formula & symmetry & method & result \\
\hline
K$_{2}$MnP$_{2}$S$_{6}$ & P2$_{1}$/c, #14 & DFT-HSE06 & calculated least direct gap 3.52 eV \\
Cu6IrO8Cl & Fm-3m & DFT-HSE06 & calculated least direct gap 2.46 eV; calculated band gap with spin-orbit coupling 2.44 eV \\
monoclinic Na$_2$Rh$_2$S$_6$U & C2/m & DFT-HSE06 & calculated least direct gap 1.78 eV \\
Ba$_{2}$Co$_{2}$PaO$_{6}$ & R-3m, #166 & DFT-HSE06 & calculated least direct gap 3.22 eV; calculated band gap with spin-orbit coupling 3.16 eV \\
K$_{2}$VF$_{5}$·H$_{2}$O & C2/c, #15 & DFT-HSE06 & calculated least direct gap 3.58 eV \\
SrLa$_{2}$O$_{4}$ & Fd-3m, #227 & GW (G0W0@r2SCAN) & calculated least direct gap 5.54 eV; quasiparticle weight at valence top 0.76; quasiparticle weight at conduction bottom 0.84; calculated band gap with spin-orbit coupling 5.51 eV; calculated least direct gap with spin-orbit coupling 5.51 eV \\
BaAg$_{2}$Pa$_{2}$S$_{7}$ & I4/mmm, #139 & DFT-HSE06 & calculated least direct gap 1.23 eV; calculated band gap with spin-orbit coupling 0.84 eV; calculated least direct gap with spin-orbit coupling 1.00 eV \\
CsKLiCl$_{3}$ & Cmcm, #63 & DFT-HSE06 & calculated least direct gap 6.53 eV; calculated band gap with spin-orbit coupling 6.50 eV \\
YAgTeSe & Cmm2, #35 & DFT-HSE06 & calculated least direct gap 1.35 eV; calculated band gap with spin-orbit coupling 1.35 eV; calculated least direct gap with spin-orbit coupling 1.35 eV \\
Cu2AsBr5 & P1 & DFT-HSE06 & calculated least direct gap 2.02 eV; calculated band gap with spin-orbit coupling 1.75 eV \\
FeIn$_{2}$SbO$_{7}$ & Imma, #74 & DFT-HSE06 & calculated least direct gap 2.10 eV; calculated band gap with spin-orbit coupling 1.96 eV \\
Ba$_{3}$GdIrO$_{6}$ & R-3c, #167 & DFT-HSE06 & calculated least direct gap 3.31 eV; calculated band gap with spin-orbit coupling 3.11 eV \\